DFT results

Task: estimate the DFT (PBEsol) result for CrSi2 (space group P6422) (-1.5% biaxial strain in the (0001) plane).
Answer: energy relative to the unstrained cell 7.832 meV/atom and mean in-plane stress, positive in tension -7.409 GPa